r2SCAN meta-GGA predicts that the (121) surface of orthorhombic LaInO3 in Pnma has a VBM depth below vacuum of 6.01 eV.
r2SCAN meta-GGA gives the (30-1) Mg2Si2SbP3 surface in C2 a VBM depth below vacuum of 5.20 eV.
r2SCAN meta-GGA predicts that the (0001) surface of rhombohedral Bi2Te3 in R-3m has a VBM depth below vacuum of 5.67 eV. In experiments on Bi2Te3 (R-3m), the ionisation energy is 5.3 eV (photoemission threshold).
r2SCAN meta-GGA gives the (131) Mg2SbN3 surface in C2/m a VBM depth below vacuum of 4.80 eV.
r2SCAN+rVV10 gives the (11-1) surface of monoclinic ZrO2 in P21/c a VBM depth below vacuum of 6.86 eV.
r2SCAN meta-GGA gives the (100) Cu8GeS6 surface in Pna21 a VBM depth below vacuum of 5.16 eV.
r2SCAN+rVV10 predicts that the (010) TaMgLaSrO6 surface in Pc has a VBM depth below vacuum of 6.04 eV.
r2SCAN meta-GGA gives the (010) NbPuO4 surface in C2/c a VBM depth below vacuum of 4.68 eV.
r2SCAN meta-GGA gives the (20-1) MoK2O4 surface in C2/m a VBM depth below vacuum of 5.13 eV.
r2SCAN meta-GGA gives the (10-10) surface of MgMoN2 in P63/mmc a VBM depth below vacuum of 3.37 eV.
r2SCAN meta-GGA gives the (001) AlCa2PN4 surface in Pmmn a VBM depth below vacuum of 4.64 eV.
r2SCAN+rVV10 gives the (010) surface of CsAuP in Cmce a VBM depth below vacuum of 2.35 eV.